First-principles data

the aqueous oxidation of the Ge-Si bond of GeH2F-SiH3 (a cluster model of SiGe) by H2O2, 3 further explicit waters, etchant at 1 mol/L, multistep oxidation by LC-ωPBE-D3(BJ)/SMD//B3LYP-D4 (remark: this method missed its lab check; in ωB97M-V/SMD it lies below a neighboring minimum, so is no barrier from that side) → Gibbs energy of the first transition state relative to the separated reactants (Si-O forms and H transfer, 25 °C) 71.5 kJ/mol
cation-codoped polar orthorhombic HfO2 containing Y (6.25% of cation sites) and Nb (6.25% of cation sites), clamped to the polar phase's (001) plane at +2% biaxial strain, in its own lowest orientation, one quasi-random Hf28Y2Nb2O64 cell by GGA-PBEsol (remark: not checked against measurements) → shortest edge of the pseudocubic cell 4.970 Å, middle edge of the pseudocubic cell 5.130 Å, longest edge of the pseudocubic cell 5.341 Å